Calculated properties

K₂NbRhP₂ [Ibam]
functional: r2SCAN+rVV10
magnetization M: 0.00 μB per atom

Ti₃CoB₂ [P3m1]
functional: r²SCAN
enthalpy of formation: -0.49 eV atom⁻¹

Mn2Ni2N [I4/mmm]
functional: GGA-PBE
ρ: 7.46 g cm⁻³
decomposition energy (negative if stable): 6 meV/atom
crystal binding energy relative to isolated atoms: 4.71 eV atom⁻¹
electronic DOS g(E_F): 0.48 per eV per atom

hexagonal Mg₂Ni
functional: r²SCAN
enthalpy of formation: -0.12 eV atom⁻¹
experiment: formation enthalpy = -51.9 kJ/mol